Task: estimate the PBEsol result for the band of the bend of GeH bonded to Ge and two Si (the lower in wavenumber of 2 such; one mode per cell) at the reacting site after the step O-H* + MoO2Cl2 → O-MoO2Cl* + HCl on Si0.5Ge0.5(100) dimer row with OH on Si and H on Ge in every dimer, alternating side to side (1.2 nm² per periodic cell) (remark: one random arrangement of the alloy; the product may have lower forms).
Answer: harmonic frequency 519 cm-1

Q: What does HSE06 give for an Al–Sc defect pair (Al_Zr–Sc_Zr) in monoclinic zirconium oxide (charge -1, spin 1/2, about C1 symmetry, nucleus: Al with 6 O at 1.86 to 2.05 Å, part of the defect, 2.05 Å from the atom with the most spin) (remark: this charge is never the stable one)?
A: The ²⁷Al quadrupolar coupling constant is 5.04 MHz, the quadrupole asymmetry parameter is 0.70, the Voronoi spin population of the atom is -0.007 electrons, the integrated s spin density inside the atomic PAW sphere is -0.002 electrons, the spin-up minus spin-down p occupation in the atom's PAW sphere is -0.004 electrons and the N_d↑ − N_d↓ in the atom's PAW sphere is -0.001 electrons.

Q: What does r²SCAN ΔSCF on r²SCAN+rVV10 geometries give for a Cl atom (in Cl2OV; bonded to V; one of 2 alike) of the adsorbed product of the step Si-H* + VOCl3 → Si-VOCl2* + HCl on Si(100)-(2×1) with the dangling bond of every dimer atom saturated by one H (adsorbed at an areal density of 0.85/nm²) (remark: not checked against measurements; the product may have lower forms; less sure, as electrons probably drifted into a level that the hole pulls down)?
A: The Cl 2p3/2 BE shift (reference: Cl attached to V in VOCl3 vapor) is -2.57 eV and the electronic relaxation part of the chlorine 2p3/2 XPS shift, referenced to Cl attached to V in VOCl3 vapour is -1.93 eV.

Task: estimate the LAK on r²SCAN geometries result for MgZnO2 (Pmc21) with 6.25% of the Zn sites occupied by Nb (1.3×10²¹ cm⁻³) (long-range-ordered alloy, regularly spaced neutral dopants, constrained to the pristine r2SCAN cell, no SO coupling) (remark: not checked against measurements).
Answer: total magnetic moment per dopant 2.02 μB, Nb local moment 1.51 μB and magnetic moment on the nearest neighbors of Nb 0.13 μB

Task: estimate the PBEsol on rescaled r²SCAN geometries result for a freestanding (111) thin film (t = 1.12 nm) of ruthenium monoaluminide in Pm-3m (conduction along [10-1] at 300 K, ordered array of 6.5 fluorine adatoms per nm² on the upper face of 13 atomic layers ending in aluminum on both sides) (remark: not checked against measurements).
Answer: Sharvin conductance per unit width 10.7 G₀/nm, Sharvin conductance per unit cross section G_Sh/A 0.740 ×10¹⁵ S/m², ratio of ballistic conductance per cross-sectional area to that of the bulk 0.540, CRTA conductivity divided by the bulk value at identical τ 0.248 and ballistic conductance ratio G/G_clean (same crystallographic direction) 1.02

Q: What does PBEsol give for the band of the C-C stretch of CH bonded to two C and Co (mixed with the bend of CH bonded to two C and Co; the higher in wavenumber of 2 such; 2 modes per cell) at the reacting site after the step CoCp(CO)2 → Co(C5H5)(CO)* + CO* on clean Mo(110) (1.1 nm² per periodic cell) (remark: such values missed their lab check in r2SCAN+rVV10; the product may have lower forms)?
A: The harmonic vibrational frequency (intensity-weighted average) is 1334 cm-1.

Q: What does r²SCAN on r²SCAN+rVV10 geometries give for an Al atom (bonded to 3 I, and to 3 O of the surface) of intact adsorbed AlI3 on (0001)-oriented α-Al2O3 with its surface hydroxylated to 15.3 bridging OH per nm² (adsorbed at an areal density of 0.73/nm²)?
A: The ground-state Bader charge of Al is 2.33 e, the Q_Bader of Al (final state, incl. core-hole charge) is 2.00 e and the extra electrons in the adsorbate's Bader volumes with the core hole relative to the ground state (overestimate of charge transfer) is 0.28.

Task: estimate the PBEsol on HSE06 geometries result for a N–Na defect pair (N_O–Na_Mg) in magnesium monoxide in Fm-3m (charge 0, spin 1, about C2v symmetry, nucleus: Mg with 5 O at 2.02 to 2.12 Å and 1 N at 2.22 Å, 2.22 Å from the atom with the most spin, mean of 4 alike).
Answer: ²⁵Mg NQCC 0.20 MHz and Voronoi spin population of the atom 0.006 electrons